DFT results

DFT (LDA) run on Zn4TeSSe2 (P3m1), 2 + 2 superlattice finished: enthalpy of formation = -0.62 eV atom⁻¹
DFT (PBEsol) run on MgZnPI (Pm), 3 + 3 superlattice finished: enthalpy of formation = -0.49 eV atom⁻¹